Calculated properties

We ran ωB97M-V//r2SCAN+rVV10 on AlMe2(OiPr) adsorbed on a free monolayer of h-BN (molecular adsorption, coverage 0.74 nm⁻²) (remark: not checked against measurements; counts from the monomer, though the vapour can be largely dimers) and found that its adsorption energy E_ads (negative = exothermic) is -0.75 eV.